Calculated properties

formula  case  theory  remark  hydrogen binding energy relative to the interstitial 5.3 Å inside GaN, with the Fermi level at the valence band maximum of GaN (positive if bound) [eV]  binding energy of H (positive for bound) referenced to the H interstitial 5.3 Å deep in GaN, E<sub>F</sub> at midgap of GaN [eV]
Si on Ga's site with added H near the interface of pseudomorphic Al0.25Ga0.75N on GaN(0001)  3.6 Å into the GaN from interface 1, the Ga face, (0001), of GaN against Al0.25Ga0.75N  HSE06  one site in one model; the passivant doesn't stay bonded at the defect; not checked against measurements  -0.31  -0.31